Simulation summary

HSE06 gives Pd<sub>10</sub>AgAu in P4/mmm, No. 123 (remark: doubtful: it includes the strain energy of another functional's geometry) a mixing energy relative to Pd<sub>5</sub>Au and Pd<sub>5</sub>Ag in the P4/mmm structure of -3.614 meV per atom.